Q: What does r2SCAN give for an O vacancy with added F near the interface of amorphous Al2O3 on amorphous In3GaZn2O8 (2.6 Å into the amorphous In3GaZn2O8 from interface 1) (remark: one site in one model; the defect moves or rebonds away from this site; a lower structure may be missing; not checked against measurements)?
A: The binding energy relative to interstitial F 5.9 Å into amorphous In$_3$GaZn$_2$O$_8$, bound positive, Fermi level at the amorphous In$_3$GaZn$_2$O$_8$ valence band edge is 1.57 eV, the E$_b$(F) referenced to F interstitial 5.9 Å inside a-In$_3$GaZn$_2$O$_8$, bound > 0, E$_F$ = midgap of a-In$_3$GaZn$_2$O$_8$ is 1.57 eV and the F binding energy relative to interstitial F 5.9 Å into a-In$_3$GaZn$_2$O$_8$, positive if bound, E$_F$ at the CBM of a-In$_3$GaZn$_2$O$_8$ is 1.57 eV.